Formula & Functional & Remark & Result \\
\hline
I4/mmm SnF4(001) on I4/mmm Ca4Bi2O(001) & r2SCAN+rVV10 & - & interfacial work of separation 1.06 J m⁻²; d$_{min}$ (film–substrate) 2.14 Å; interface dipole potential 2.90 eV \\
YPt$_3$ (111) [Pm-3m] grown on In (101) [I4/mmm] & r2SCAN+rVV10 & - & interfacial work of separation 2.60 J m⁻²; d$_{min}$ (film–substrate) 2.72 Å; contact potential difference 0.416 eV \\
Mo (110) on top of Ta-ended Ta$_2$N (0001) & r2SCAN+rVV10 & - & interfacial work of separation 6.36 J m⁻²; work of adhesion (capped at twice the metal surface energy) 6.36 J m⁻²; wetting angle θ 27.6 degrees; interfacial distance 2.25 Å \\
Ba$_3$As$_2$O$_8$ (01-12) [R-3m] grown on AgCuS (010) [Cmcm] & r2SCAN+rVV10 & - & interfacial work of separation 0.745 J m⁻²; d$_{min}$ (film–substrate) 1.89 Å; interface dipole potential -1.50 eV \\
Sr$_3$P$_4$ (010) [Fdd2] grown on Ba$_3$W$_2$O$_9$ (11-23) [R-3c] & r2SCAN+rVV10 & - & interfacial work of separation 0.872 J m⁻²; d$_{min}$ (film–substrate) 2.51 Å; interface dipole potential 0.222 eV \\
As (0001) [R-3m] grown on SrF$_2$ (111) [Fm-3m] & r2SCAN+rVV10 & this method failed a lab check: work of separation & interfacial work of separation 0.235 J m⁻² \\
AgBr (100) [Fm-3m] grown on Nd$_2$O$_2$S (0001) [P-3m1], lattice match 2 & r2SCAN+rVV10 & - & interfacial work of separation 0.558 J m⁻²; d$_{min}$ (film–substrate) 2.37 Å; interface dipole potential 0.708 eV \\
CoSn (10-10) [P6/mmm] grown on Ru$_2$Si (001) [Pnma], lattice match 2 & r2SCAN+rVV10 & - & interfacial work of separation 3.22 J m⁻²; d$_{min}$ (film–substrate) 2.16 Å; contact potential difference -0.286 eV \\
P63/mmc Ti(0001) on Pm-3m AuZn(111) & r2SCAN+rVV10 & - & interfacial work of separation 3.67 J m⁻²; d$_{min}$ (film–substrate) 2.68 Å; contact potential difference 0.262 eV \\
La$_2$TiO$_5$ (001) [Pnma] grown on HoNiSb (110) [F-43m] & r2SCAN+rVV10 & - & interfacial work of separation 1.47 J m⁻²; d$_{min}$ (film–substrate) 2.03 Å; interface dipole potential -1.44 eV \\
Bi$_2$O$_3$ (11-1) [P2$_1$/c] grown on BP (110) [F-43m] & r2SCAN+rVV10 & - & interfacial work of separation 0.875 J m⁻²; d$_{min}$ (film–substrate) 1.40 Å; interface dipole potential -1.23 eV \\
MgAl$_2$C$_2$ (10-11) [P-3m1] grown on LaBO$_3$ (100) [Pnma], lattice match 2 & r2SCAN+rVV10 & - & interfacial work of separation 1.39 J m⁻²; d$_{min}$ (film–substrate) 1.73 Å; interface dipole potential 0.419 eV \\
SrZnF$_4$ (001) [I4$_1$/a] grown on MoS$_2$ (0001) [P6$_3$/mmc], lattice match 2 & r2SCAN+rVV10 & - & interfacial work of separation 0.278 J m⁻²; d$_{min}$ (film–substrate) 3.01 Å; interface dipole potential 0.243 eV \\
Li (110) [Im-3m] grown on TaMoN (001) [P4/nmm], lattice match 2 & r2SCAN+rVV10 & - & interfacial work of separation 1.69 J m⁻²; d$_{min}$ (film–substrate) 1.93 Å; contact potential difference 0.548 eV \\
SrAg$_5$ (0001) [P6/mmm] grown on CoSi$_2$ (111) [Fm-3m] & r2SCAN+rVV10 & - & interfacial work of separation 2.22 J m⁻²; d$_{min}$ (film–substrate) 2.49 Å; contact potential difference -1.57 eV \\
Hf$_3$AlN (021) [Cmcm] grown on AgAlS$_2$ (101) [I-42d] & r2SCAN+rVV10 & this method failed a lab check: work of separation & interfacial work of separation 2.44 J m⁻² \\
InGaP$_2$ (001) [P-4m2] [zincblende (100)] grown on SrSnO$_3$ (010) [Pnma], lattice match 3 & r2SCAN+rVV10 & - & interfacial work of separation 1.61 J m⁻²; d$_{min}$ (film–substrate) 1.84 Å; interface dipole potential -0.303 eV \\
Fm-3m Pt(111) on Fm-3m ThN(111) & r2SCAN+rVV10 & - & interfacial work of separation 5.58 J m⁻²; d$_{min}$ (film–substrate) 2.75 Å; contact potential difference 2.17 eV \\
Bi (0001) [R-3m] grown on SrN$_2$O$_6$ (110) [Pa-3] & r2SCAN+rVV10 & this method failed a lab check: work of separation & interfacial work of separation 0.204 J m⁻² \\
Ru$_2$Si (001) [Pnma] grown on HfGeTe$_4$ (010) [Cmc2$_1$] & r2SCAN+rVV10 & this method failed a lab check: work of separation & interfacial work of separation 1.25 J m⁻² \\
Li$_3$As (0001) [P6$_3$/mmc] grown on SnS$_2$ (0001) [P-3m1] & r2SCAN+rVV10 & - & interfacial work of separation 0.563 J m⁻²; d$_{min}$ (film–substrate) 2.48 Å; interface dipole potential -2.28 eV \\
Ti$_2$GaC (0001) [P6$_3$/mmc] grown on MoSe$_2$ (0001) [P6$_3$/mmc] & r2SCAN+rVV10 & this method failed a lab check: work of separation & interfacial work of separation 1.89 J m⁻² \\
Cu$_2$GeTe$_3$ (010) [Imm2] grown on PbSe (100) [Fm-3m] & r2SCAN+rVV10 & this method failed a lab check: work of separation & interfacial work of separation 0.416 J m⁻² \\
Pm-3n Nb3Pt(100) on P42/nmc HfO2(001) & r2SCAN+rVV10 & this method failed a lab check: work of separation & interfacial work of separation 2.35 J m⁻² \\
TaN (10-10) [P-6m2] grown on RbF (100) [Fm-3m] & r2SCAN+rVV10 & this method failed a lab check: work of separation & interfacial work of separation 0.374 J m⁻² \\
Mo$_2$C (010) [Pbcn] grown on ZnV$_2$O$_6$ (001) [C2/m] & r2SCAN+rVV10 & this method failed a lab check: work of separation & interfacial work of separation 2.23 J m⁻² \\
C2/c Nb2O5(100) on P-31m SrSb2O6(10-11) & r2SCAN+rVV10 & - & interfacial work of separation 1.22 J m⁻²; d$_{min}$ (film–substrate) 1.98 Å; interface dipole potential 0.573 eV \\
HfRu (110) [Pm-3m] grown on Ta$_2$O$_5$ (110) [C2/c] & r2SCAN+rVV10 & this method failed a lab check: work of separation & interfacial work of separation 2.05 J m⁻² \\
Fm-3m InTe(110) on Fm-3m Cu(110), fit 2 & r2SCAN+rVV10 & - & interfacial work of separation 1.77 J m⁻²; d$_{min}$ (film–substrate) 2.60 Å; contact potential difference -0.127 eV \\
MgPd (111) [Pm-3m] grown on NiTe$_2$ (0001) [P-3m1], lattice match 2 & r2SCAN+rVV10 & - & interfacial work of separation 1.67 J m⁻²; d$_{min}$ (film–substrate) 2.59 Å; contact potential difference -0.248 eV \\
Nb$_3$B$_4$ (001) [Immm] grown on SnSe (010) [Cmcm] & r2SCAN+rVV10 & this method failed a lab check: work of separation & interfacial work of separation 2.42 J m⁻² \\
AlN (10-10) [P6$_3$mc] grown on La$_2$O$_2$Se (01-11) [P-3m1] & r2SCAN+rVV10 & - & interfacial work of separation 1.40 J m⁻²; d$_{min}$ (film–substrate) 1.80 Å; interface dipole potential 0.833 eV \\